First-principles data

Formula & Space group & Functional & Remark & Result \\
\hline
threefold-coordinated F adjacent to Ti and La in polar HfO$_{2}$ at Δμ(O) = −2 eV & - & r2SCAN (Freysoldt) & Fermi level 2 eV below the conduction edge & E$_{form}$ 0.732 eV \\
BaLa$_{3}$PbBi & P4/nmm & PBE & - & crystallographic density D$_{x}$ 7.11 g/cc; ΔE vs. competing phases 44 meV per atom; cohesive energy E$_{c}$ 3.95 eV atom⁻¹; DOS(E$_{F}$) 1.00 per eV per atom \\